compound & space group & method & volume-normalized absorption cross section of a small nanosphere in water (400–700 nm) [μm²/μm³] & volume-normalized absorption cross section of a small nanosphere in water (700–1350 nm) [μm²/μm³] \\
\hline
ScIrAs & P-62m & r2SCAN & 11 & 5.0 \\
B1 Fe1 La1 & P4/nmm & r2SCAN+rVV10 & 17 & 5.6 \\
LaRhPdIn & P-6m2 & r2SCAN & 20 & 6.4 \\
Au4 Ga1 Ge1 & P4/mmm & r2SCAN & 22 & 1.4 \\
Rh1 Sc6 Zn5 & Cmmm & r2SCAN & 19 & 7.8 \\
Nb1 Ni8 Sc3 & R3m & r2SCAN & 15 & 2.9 \\
Ti4SnPN2 & P-6m2 & r2SCAN & 15 & 5.0 \\
Ge2 Pd1 & Pnnm & r2SCAN & 9.7 & 5.4 \\
Cr1 Pd1 Rh2 & R-3m & r2SCAN & 9.3 & 2.4 \\
Pb1 Th7 & Fm-3m & r2SCAN & 9.5 & 2.3 \\
LaZnAl & Ima2 & r2SCAN & 13 & 4.2 \\
Zr2ZnAl3 & P63/mmc & r2SCAN & 12 & 4.2 \\